DFT results

Calculations on PbLaZnNbO6 [R3] with MACE-MPA-0 (machine-learned potential) yield a lowest ω_opt(Γ) (< 0 if imaginary) of 80.84 cm^-1.
With PET-OMAD-S (machine-learned potential), we obtain for Ag2InBS4 [I-4, tetragonal] a lowest ω_opt(Γ) (< 0 if imaginary) of 37.15 cm^-1.
With MACE-MPA-0 (machine-learned potential), we obtain for ordered La2Y2Sn0.5Ge1.5C [Amm2, orthorhombic] a lowest ω_opt(Γ) (< 0 if imaginary) of 29.88 cm^-1.
Calculations on ordered Hg0.375Zn0.625S0.875Se0.125 [P3m1, trigonal] with Stillinger-Weber (force field) yield a lowest ω_opt(Γ) (< 0 if imaginary) of 25.02 cm^-1.
With SevenNet-0 (machine-learned potential), we obtain for Sr4PbO5 [I4, tetragonal] a lowest ω_opt(Γ) (< 0 if imaginary) of 48.28 cm^-1.
Calculations on C6H16ClIN2Zn [C2/c] (at 2 GPa) with r2SCAN+D3(BJ) yield a lowest ω_opt(Γ) (< 0 if imaginary) of 27.50 cm^-1.
With MACE-MPA-0 (machine-learned potential), we obtain for CrPt5 [Cmmm] a lowest ω_opt(Γ) (< 0 if imaginary) of 89.14 cm^-1.
Calculations on BaSr2RhO5 [Immm, orthorhombic] with PET-MAD-S 1.6 (machine-learned potential) yield a lowest ω_opt(Γ) (< 0 if imaginary) of 50.10 cm^-1.
Calculations on Ga2P2Se3Te3 [P2/m] with rVV10 yield a lowest ω_opt(Γ) (< 0 if imaginary) of -159.7 cm^-1.
With MACE-MPA-0 (machine-learned potential), we obtain for ordered SrPtSi0.5Ge2.5 [Amm2, orthorhombic] a lowest ω_opt(Γ) (< 0 if imaginary) of 67.17 cm^-1.
With r2SCAN+D4, we obtain for lanthanum copper oxyselenide [P4/nmm, tetragonal] a lowest ω_opt(Γ) (< 0 if imaginary) of 44.66 cm^-1, a one-third of the trace of the high-frequency dielectric tensor of 7.164 and a zero-frequency electronic refractive index (directional average) of 2.676.
Calculations on Sc4RhCo2Ag [R-3m, rhombohedral] with PET-OMat-S (machine-learned potential) yield a lowest ω_opt(Γ) (< 0 if imaginary) of 85.09 cm^-1.
With PET-OMat-S (machine-learned potential), we obtain for Ta2IrNi8 [C2/m, monoclinic] a lowest ω_opt(Γ) (< 0 if imaginary) of 103.8 cm^-1.
Calculations on Ba6Pt5O15 [R32, rhombohedral] with DFT-PBEsol yield a lowest ω_opt(Γ) (< 0 if imaginary) of -258.3 cm^-1.
With MACE-MPA-0 (machine-learned potential), we obtain for Ir3RhPt2 [P3m1, trigonal] a lowest ω_opt(Γ) (< 0 if imaginary) of 18.52 cm^-1.
With MACE-MPA-0 (machine-learned potential), we obtain for Ti2TaAlIr4Ru8 [Fmm2, orthorhombic] a lowest ω_opt(Γ) (< 0 if imaginary) of 59.73 cm^-1.
With MACE-MPA-0+D3(BJ) (machine-learned potential), we obtain for Sr2PbO4 [I4/mmm] a lowest ω_opt(Γ) (< 0 if imaginary) of -65.78 cm^-1.
With MACE-MPA-0 (machine-learned potential), we obtain for Al5B2P2As5 [R3m, rhombohedral] a lowest ω_opt(Γ) (< 0 if imaginary) of 40.87 cm^-1.
Calculations on MgNi4Zn3 [P4/mmm] with DFT-PBEsol yield a lowest ω_opt(Γ) (< 0 if imaginary) of 132.0 cm^-1.
With DFT (LDA), we obtain for ZrMo2 [Fd-3m, cubic] (cell parameters taken from ZrCo2) a lowest ω_opt(Γ) (< 0 if imaginary) of 118.1 cm^-1.
Calculations on La4RuAg3 [Pmm2] with SevenNet-l3i5 (machine-learned potential) yield a lowest ω_opt(Γ) (< 0 if imaginary) of 24.38 cm^-1.
With r2SCAN+D3(BJ), we obtain for naphthalene (C10H8) a lowest ω_opt(Γ) (< 0 if imaginary) of 61.84 cm^-1.
With MACE-MPA-0 (machine-learned potential), we obtain for Sc4SbS3 [I4/mmm, tetragonal] a lowest ω_opt(Γ) (< 0 if imaginary) of 54.75 cm^-1.
Calculations on CoAgAl5 [R3m, rhombohedral] with PET-OMat-S (machine-learned potential) yield a lowest ω_opt(Γ) (< 0 if imaginary) of 52.10 cm^-1.
Calculations on KBa2O6Cl [R-3m, rhombohedral] with DFT-PBEsol yield a lowest ω_opt(Γ) (< 0 if imaginary) of 84.95 cm^-1, a one-third of the trace of the high-frequency dielectric tensor of 3.919, an onset energy of strong light absorption (abs. coeff. 10/μm) of 5.100 eV, a R(589 nm) of 13.02 %, a n(589 nm) of 2.129 and a k (589 nm) of 0.004.
With SevenNet-l3i5 (machine-learned potential), we obtain for HfZr4C4N [I4/mmm, tetragonal] a lowest ω_opt(Γ) (< 0 if imaginary) of 91.88 cm^-1.
With Stillinger-Weber (force field), we obtain for Hg8Se3Te5 [P3m1] a lowest ω_opt(Γ) (< 0 if imaginary) of 14.63 cm^-1.
With MACE-MPA-0 (machine-learned potential), we obtain for Sr2MgAsPO8 [R3m, rhombohedral] a lowest ω_opt(Γ) (< 0 if imaginary) of -87.99 cm^-1.
With PET-MAD-S 1.6 (machine-learned potential), we obtain for ScAg2Zn [Fm-3m, cubic] a lowest ω_opt(Γ) (< 0 if imaginary) of 102.8 cm^-1.
With PET-OMat-S (machine-learned potential), we obtain for UZn2P2O10 [C2/m] a lowest ω_opt(Γ) (< 0 if imaginary) of 41.79 cm^-1.
Calculations on Mg4As2N [I4/mmm] with PET-OMat-S (machine-learned potential) yield a lowest ω_opt(Γ) (< 0 if imaginary) of 91.69 cm^-1.
Calculations on CuCo2GaTe4 [I-42m, tetragonal] with MACE-MPA-0 (machine-learned potential) (remark: not the ground state) yield a lowest ω_opt(Γ) (< 0 if imaginary) of 69.26 cm^-1.